DFT (r2SCAN) run on amorphous InGaZnO4 of low density (4.75 g/cm³), Ga atom (bonded to 4 O; 3.44 Å from the defect) at interstitial H (charge -1; as a hydroxyl; nearest metals Zn at 2.5 Å, In at 2.6 Å, Zn at 2.6 Å, In at 3.0 Å and Zn at 3.0 Å) (remark: such values missed their lab check; a learned potential made the glass; it may ionize in a larger cell; metals trap two of the electrons, and in HSE06 such forms are almost never as stable as charge +1) finished: quadrupole coupling C_Q of ⁷¹Ga = 21.2 MHz, field-gradient asymmetry η = 0.31